According to r²SCAN+rVV10, YSc5N6 [C2/m] has a formation energy per atom of -2.20 eV atom⁻¹. At the DFT-PBEsol level, Ge2Sn [P-3m1] shows a formation energy per atom of 0.04 eV atom⁻¹. At the DFT-PBE level, CoNiGe$_2$ [#31] shows a formation energy per atom of -0.27 eV atom⁻¹. At the MACE-MPA-0 (machine-learned potential) level, CaGe$_2$Sn$_3$O$_6$ [#8] shows a formation energy per atom of -1.59 eV atom⁻¹.